Simulation summary

With GGA-PBEsol, we obtain for an Au-on-Ag substitution in tetragonal AgPd2Se4 [I4_1/amd, #141] (1 in 4) a density of states within about 0.4 eV of the Fermi energy of 0.471 states/eV per atom.

With vdW-DF3-opt1, we obtain for orthorhombic Zn5Pd6Hf [Cmmm, #65] a density of states within about 0.4 eV of the Fermi energy of 0.340 states/eV per atom.

Calculations on trigonal MoNbN2 [P-31m, #162] with DFT-LDA yield a density of states within about 0.4 eV of the Fermi energy of 0.428 states/eV per atom.

Calculations on Ge3C4 [Cm] with HSE yield a density of states within about 0.4 eV of the Fermi energy of 0.134 states/eV per atom.

With r²SCAN, we obtain for a Ge-on-In substitution (next to 8 Ag and 4 In) in orthorhombic In3Ag5 [Cmmm, #65] (1 in 12) a density of states within about 0.4 eV of the Fermi energy of 0.294 states/eV per atom.

With BEEF-vdW, we obtain for a neutral Co vacancy defect in tetragonal CoMn3 [I4/mmm, #139] (32-atom cell) (remark: doubtful) a density of states within about 0.4 eV of the Fermi energy of 1.124 states/eV per atom, a spin polarisation in the vicinity of the Fermi level of 8.73 %, a total spin moment per cell of 7.627 μB and a largest on-site spin moment of 2.053 μB.

Calculations on a neutral Cu-on-Ga antisite defect (3-fold site) in monoclinic Ga3Cu2Zr2 [P2_1/m, #11] (28-atom cell) with optB88-vdW yield a density of states within about 0.4 eV of the Fermi energy of 0.516 states/eV per atom.

Calculations on a Rb-on-Ba substitution in cubic PdSr3Ba [Pm-3m, #221] (1 in 8) with r²SCAN yield a density of states within about 0.4 eV of the Fermi energy of 0.831 states/eV per atom.

Calculations on rhombohedral W2HfC2 [R-3m, #166] with rev-vdW-DF2 yield a density of states within about 0.4 eV of the Fermi energy of 0.421 states/eV per atom.

Calculations on a Ru-on-Ir substitution (11-fold site) in rhombohedral Ir3Ta2Mg2 [R-3m, #166] (1 in 12) with r2SCAN-L yield a density of states within about 0.4 eV of the Fermi energy of 0.385 states/eV per atom.

With r2SCAN+SOC, we obtain for cubic GaIr7 [Fm-3m, #225] a density of states within about 0.4 eV of the Fermi energy of 0.815 states/eV per atom.

Calculations on a Li-on-Al substitution in tetragonal AlCuPt2 [P4/mmm, #123] (12.5% Li) with r2SCAN+SOC yield a density of states within about 0.4 eV of the Fermi energy of 0.260 states/eV per atom.

With r²SCAN, we obtain for Sc2Rh4ZnCd [P4/mmm] a density of states within about 0.4 eV of the Fermi energy of 0.466 states/eV per atom.

With r²SCAN, we obtain for a La-on-Ba substitution in cubic AgBaSi [P2_13, #198] (1 in 8) a density of states within about 0.4 eV of the Fermi energy of 0.461 states/eV per atom.

Calculations on a Co-on-Ni substitution in tetragonal NiRu2W [P4/mmm, #123] (1 in 8) with HSE yield a density of states within about 0.4 eV of the Fermi energy of 0.353 states/eV per atom.

With HSE, we obtain for a Mg-on-Ti substitution in cubic Cu2Ti [Fd-3m, #227] (1 in 8) a density of states within about 0.4 eV of the Fermi energy of 0.428 states/eV per atom, a spin polarisation in the vicinity of the Fermi level of -10.71 %, a total spin moment per cell of 15.41 μB and a largest on-site spin moment of 1.670 μB.

With r2SCAN-L, we obtain for a Zr-on-Hf substitution in hexagonal SnCuHf [P6_3mc, #186] (1 in 12) a density of states within about 0.4 eV of the Fermi energy of 0.370 states/eV per atom.

With HSE, we obtain for a neutral S vacancy defect in tetragonal Sc4PS4 [I4/m, #87] (36-atom cell) a density of states within about 0.4 eV of the Fermi energy of 0.267 states/eV per atom.

Calculations on monoclinic Cu10NiCo3 [C2, #5] with HISS yield a density of states within about 0.4 eV of the Fermi energy of 0.237 states/eV per atom, a spin polarisation in the vicinity of the Fermi level of -9.73 % and a largest on-site spin moment of 1.953 μB.

Calculations on trigonal MoWCr2N4 [P3m1, #156] with TM yield a density of states within about 0.4 eV of the Fermi energy of 0.623 states/eV per atom.

With HSE, we obtain for a neutral Ru-on-Ga antisite defect in trigonal Ga2RuY6 [P31m, #157] (27-atom cell) (remark: doubtful: the average over energy may be far from the value at the Fermi level itself, and can even change the other way) a density of states within about 0.4 eV of the Fermi energy of 0.729 states/eV per atom.

With r2SCAN+D3(BJ), we obtain for a neutral Ti interstitial in trigonal Ti4HfSe8Te2 [P-3m1, #164] (45-atom cell) a density of states within about 0.4 eV of the Fermi energy of 0.442 states/eV per atom.

Calculations on a neutral P-on-Se antisite defect (6-fold site) in monoclinic Zr5P2Se4 [C2/m, #12] (33-atom cell) with r2SCAN+D3(BJ) yield a density of states within about 0.4 eV of the Fermi energy of 0.358 states/eV per atom.

With GGA-PBEsol, we obtain for Mo substituting for V in NbV2C [Cmcm] (1 in 12) a density of states within about 0.4 eV of the Fermi energy of 0.497 states/eV per atom.